DFT results

According to r2SCAN, a neutral missing scandium atom (v_Sc) (site 2 of 3) in In1 N8 Sc6 Y1 (No. 123) (supercell of 32 atoms) (remark: doubtful: the moment doesn't fit the electron count, so bands are partly filled on this k-mesh) has a total magnetization of the cell of 1.207 μB and a highest spin magnetic moment among all atomic sites of 0.149 μB.

At the LDA level, selenium incorporated on the bromine sublattice (Se_Br) (site 2 of 2) in Br6 In1 Sc1 Tl2 (No. 146) (site fraction 1/18) shows a total magnetization of the cell of 0.994 μB and a highest spin magnetic moment among all atomic sites of 0.408 μB.

According to r2SCAN, titanium incorporated on the zinc sublattice (Ti_Zn) in cubic ZnTe (site fraction 1/16) has a total magnetization of the cell of 2 μB and a highest spin magnetic moment among all atomic sites of 1.631 μB.

According to r2SCAN+D3(BJ)-ATM, gold incorporated on the magnesium sublattice (Au_Mg) (site 3 of 3) in ordered MgS0.25Te0.75 (No. 31) (site fraction 1/16) has a total magnetization of the cell of 1 μB and a highest spin magnetic moment among all atomic sites of 0.238 μB.

At the PBEsol level, nitrogen incorporated on the oxygen sublattice (N_O) (next to 2 Al and 1 Ti) in Al4 Ge1 O10 Ti1 (No. 38) (site fraction 1/30) shows a total magnetization of the cell of 1 μB and a highest spin magnetic moment among all atomic sites of 0.523 μB.

At the r2SCAN+D3(BJ) level, ruthenium incorporated on the zinc sublattice (Ru_Zn) in wurtzite-derived ZnSiN2 (dopant: Ru, 25%) shows a total magnetization of the cell of 2 μB and a highest spin magnetic moment among all atomic sites of 1.278 μB.

At the WC level, cobalt incorporated on the iron sublattice (Co_Fe) in Fe2 Se2 Tl1 (No. 139) (site fraction 1/10) shows a total magnetization of the cell of 31.05 μB and a highest spin magnetic moment among all atomic sites of 3.001 μB.

At the r2SCAN level, phosphorus incorporated on the oxygen sublattice (P_O) in Ba1 Mo1 O4 (No. 141) (site fraction 1/32) shows a total magnetization of the cell of 1 μB and a highest spin magnetic moment among all atomic sites of 0.417 μB.